DFT results

Q: What does r2SCAN+rVV10 give for Na₂Ni₂PdSe₄ in C2/m (remark: doubtful: the gap is so narrow that the bands may be inverted)?
A: The harmonic mean of the directional hole effective masses is 1.078 mₑ.

Q: What does r2SCAN give for LiNaCl2 in I-42d?
A: The harmonic mean of the directional hole effective masses is 1.825 mₑ.

Q: What does LDA give for Al₃As₂Sb in Imm2 (remark: doubtful)?
A: The harmonic mean of the directional hole effective masses is 0.206 mₑ.

Task: estimate the PBEsol result for HfPtSi in F-43m.
Answer: harmonic mean of the directional hole effective masses 0.425 mₑ, Voigt–Reuss–Hill shear modulus 70.28 GPa, Young's modulus E in the Hill approximation 185.9 GPa, elastic tensor component C11 245.8 GPa and elastic tensor component C12 139.0 GPa

Q: What does r2SCAN give for RbAgSi₂ in P4/mmm?
A: The harmonic mean of the directional hole effective masses is 0.627 mₑ.

Task: estimate the SOGGA result for K₂GeMoN₄ in I-4.
Answer: harmonic mean of the directional hole effective masses 1.375 mₑ

Q: What does r2SCAN give for SnSi₅N₈ in Pm?
A: The harmonic mean of the directional hole effective masses is 1.219 mₑ, the highest Gamma-point phonon wavenumber of the calculated cell is 1109 1/cm and the enthalpy of mixing ΔH_mix from the P63/m end members Si₃N₄ and Sn₃N₄ is 98.23 meV per atom.

Q: What does PBEsol give for LiBa₂AgP₂ in P-6m2?
A: The harmonic mean of the directional hole effective masses is 0.157 mₑ, the Voigt–Reuss–Hill shear modulus is 34.02 GPa, the Young's modulus E in the Hill approximation is 83.51 GPa, the elastic tensor component C11 is 107.3 GPa and the elastic tensor component C12 is 28.97 GPa.